formula, case, theory, remark, result
Pbcn Hf0.5Zr0.5O2 (010) slab in vacuum (6 cation layers), "indices based on a 4.9 × 5.7 × 5.2 Å unit cell, layered Hf/Zr ordering, bare surfaces", r²SCAN+rVV10, the same calculation in HSE06 missed its lab check; the k-mesh can miss a band edge, bulk-based ionization potential (IP) of the surface with higher E_vac 8.03 eV; bulk-referenced ionization potential on the side with the lower vacuum level 7.70 eV
a free-standing (001) film of 4 cation layers cut from monoclinic (P21/c) HfO2, with 2 H2O taken up on each face per 26 Å² cell, HSE06 on r²SCAN+rVV10 geometries, not checked against measurements; sensitive to the arrangement of H; the k-mesh can miss a band edge, mean ionization potential (IP) of the top and bottom surfaces 7.13 eV; mean electron affinity of the two faces 1.26 eV; theoretical E_gap (counting any surface states) 5.87 eV
"freestanding (001)-oriented ZrO2 thin film 3 cation layers thick, cut from the ferroelectric orthorhombic Pca2_1 phase", "P ∥ c, 2 H2O(ads) per face and 1 H⁺ transferred (+ face → − face) per 27 Å² cell", one-shot HSE06 on r²SCAN+rVV10 orbitals and geometries, not checked against measurements; sensitive to the arrangement of H; the k-mesh can miss a band edge, ionisation potential at the positive polar surface 6.83 eV; ionization potential (IP) of the negative polar face 6.51 eV; electron affinity χ of the positively poled surface 1.16 eV; electron affinity (negative polarization face) 0.83 eV; theoretical E_gap (counting any surface states) 5.68 eV